HfFe4Al8 (I4/mmm), P = 5 GPa / DFT-HSE06 / net magnetization: 0.58 μB per atom